Computed values

crystal & case & functional & remark & minimum removal energy over the sites sampled, any ligands coming from the surface [eV] \\
\hline
Si(111), each top Si atom capped by one H, after adsorption of 3.5 HCl nm⁻² & removal of one surface atom as SiCl4(g), 1.15 nm² surface cell & rev-vdW-DF2//r2SCAN+rVV10 & not checked against measurements; a rebuilt layer, which a real surface needn't reach; an upper bound & 4.61 \\
(0001) surface of GaN, three quarters of its topmost gallium atoms capped by NH$_{2}$ and the remainder by NH$_{3}$, after exchanging 2.9 NH$_{2}$ per square nanometer for bromine & removal of one surface atom as GaBr3(g), 1.05 nm² surface cell & HSE06//r2SCAN+rVV10 & not checked against measurements; a rebuilt layer, which a real surface needn't reach; an upper bound; the polar slab has an unscreened field & 5.16 \\
H/4H-SiC(11$\bar{2}$0) at 29.8 H per nm², starting from the bare surface & removal of one surface atom as CH4(g), 1.07 nm² surface cell & RPBE//r2SCAN+rVV10 & not checked against measurements; a rebuilt layer, which a real surface needn't reach; an upper bound & 1.63 \\